Computed values

With r2SCAN, we obtain for SnTeS (space group P2_1/c, no. 14) an electronic permittivity by r2SCAN of 7.59.
With r2SCAN, we obtain for Bi2S3 (space group Pnma) an electronic permittivity by r2SCAN of 12.82. When Bi2S3 (Pnma) is measured, the electronic permittivity is 10.9 (orthorhombic).
With r2SCAN, we obtain for stibnite Sb2S3 (space group Pnma) an electronic permittivity by r2SCAN of 11.17. Experimentally, it has an electronic permittivity of 9.5 (along c, 320 K, infrared reflectance).
With r2SCAN, we obtain for MgGa2SnN4 (space group I-42m, no. 121) an electronic permittivity by r2SCAN of 5.73.
With r2SCAN, we obtain for Ga2Al2SnSb2Se (space group Fmm2, no. 42) an electronic permittivity by r2SCAN of 12.74.
With r2SCAN, we obtain for Zn2GeS4 (space group I-4, no. 82) an electronic permittivity by r2SCAN of 5.72.
Calculations on Cu2MgSiSe4 (space group Pmn21) with r2SCAN yield an electronic permittivity by r2SCAN of 7.05.
Calculations on 3R-LaCuO2 with r2SCAN yield an electronic permittivity by r2SCAN of 4.57.
Calculations on CuMgInTe3 (space group Cm) with r2SCAN yield an electronic permittivity by r2SCAN of 8.46.
Calculations on MgTiN2 (space group R-3m) with r2SCAN yield an electronic permittivity by r2SCAN of 9.99.
With r2SCAN, we obtain for NaZn2AlS4 (space group I-42m, no. 121) an electronic permittivity by r2SCAN of 4.60.
With r2SCAN, we obtain for Bi2TiO5 (space group Cmc21) an electronic permittivity by r2SCAN of 5.20.